r2SCAN+rVV10 run on silicon (100)-(2×1) surface whose dimers each carry one NH2 and one H, with NH2 always on the same side of the row, etch step (*Si)2(*SiH)Si(NH2) + H2O(g) + H2O(g) → (*Si)2Si(NH2)(OH) + *SiH2 + H2O(g) (H2O breaking the Si-Si dimer bond, with a second H2O as the proton's relay), 1.18 nm² cell finished: change in the cell's outward dipole (after the step, with any gaseous product gone, from the surface before the step) = 0.06 e Å
r2SCAN+rVV10 run on α-cristobalite SiO2(101) with a surface OCH3 density of 4.9 nm⁻², etch step (*O)3Si(OCH3) + HF(g) + NH3(g) → (*O)3SiF + CH3OH(g) + NH3(g) (HF replacing OCH3, with NH3 as the proton's relay), 1.63 nm² cell finished: change in the cell's outward dipole (after the step, with any gaseous product gone, from the surface before the step) = -0.15 e Å
r2SCAN+rVV10 run on Ge(111), with one H on each top Ge atom, etch step (*Ge)SiHCl2 + HCl(g) → *GeH + SiHCl3(g) (HCl breaking the last Si-Ge back bond), 1.25 nm² cell finished: change in the cell's outward dipole (at the transition state, from the surface before the step) = -0.36 e Å, Hirshfeld charge of the reacting Ge atom (at the transition state) = 0.07 e, Hirshfeld charge of the reacting Si atom (at the transition state) = 0.29 e, Hirshfeld charge of the reacting Cl atom (at the transition state) = -0.24 e, Hirshfeld charge of the reacting H atom (at the transition state) = -0.04 e, change in the cell's outward dipole (after the step, with any gaseous product gone, from the surface before the step) = 0.15 e Å
r2SCAN+rVV10 run on β-phase Si3N4(0001) with 6.0 Si-H and 6.0 NH per square nanometre, etch step (*N)2(*NH)SiH + HF(g) → (*N)2SiHF···*NH2 (HF adding across the Si-N back bond (to *NH)), 1.50 nm² cell finished: change in the cell's outward dipole (with the products adsorbed, from the surface before the step) = -0.27 e Å
r2SCAN+rVV10 run on clean In0.5Ga0.5As(110), etch step *AsH2 + *AsH → *As + AsH3(g) (AsH3 forming from AsH2 and a neighbouring AsH; once the site has reacted with 3 HBr), 1.46 nm² cell (remark: the alloy is an ordered stand-in) finished: change in the cell's outward dipole (at the transition state, from the surface before the step) = -0.04 e Å
r2SCAN+rVV10 run on otherwise H-passivated Si(110) surface, reaction BH2* + H* → BH* + H2(g) (elimination from an adsorbed fragment; the group's H leaves with the other site's H) at two bonded surface atoms (Ge-BH2 and Ge-H), 1.25 nm² cell finished: change in the cell's outward dipole (after the step, with any gaseous product gone, from the surface before the step) = -0.02 e Å